Calculations on the A step (close-packed, with a square microfacet) on the (111) surface of Pt (Fm-3m) (vicinal model: unreconstructed (223), single-height steps, terrace width = 11.2 Å) with PBEsol (remark: such dipoles came out smaller than the few measured ones) yield a dipole moment per step-edge period μ_step (positive for a work function decrease) of 0.070 D.

With PBEsol, we obtain for the A step (close-packed, with a square microfacet) on the (111) surface of Ni (Fm-3m) (vicinal model: unreconstructed (112), single-height steps, terrace width = 5.7 Å) (remark: such dipoles came out smaller than the few measured ones) a dipole moment per step-edge period μ_step (positive for a work function decrease) of 0.127 D.